[r2SCAN ΔSCF on r2SCAN+rVV10 geometries] amorphous SiO2 with 4.1 OH per nm², F atom (bonded to Ta; F-Ta 1.87 Å; one of 4 alike) of intact adsorbed TaF5, coverage 0.69 per nm² (remark: not checked against measurements; one small patch, and a learned potential made the glass; the surface is metastable, as it has a lower form): F 1s core-level shift vs. the mean of the 5 F atoms bonded to Ta in gas-phase TaF5 = -1.61 eV, F 1s CLS, initial-state component, relative to F bonded to Ta in TaF5(g), 5-atom mean = -0.88 eV, final-state (screening) contribution to the F 1s binding-energy shift relative to F bonded to Ta in gaseous TaF5, averaged over 5 such atoms = -0.73 eV
[PBEsol ΔSCF on r2SCAN+rVV10 geometries] amorphous HfO2 with 6.7 OH per nm², F atom (bonded to S; F-S 1.66 Å) of intact adsorbed SF4, coverage 0.84 per nm² (remark: not checked against measurements; one small patch, and a learned potential made the glass): F 1s XPS chemical shift with respect to the F atom of gas-phase SF4 that is bound to S and lies 1.66 Å from its non-hydrogen neighbour = -1.39 eV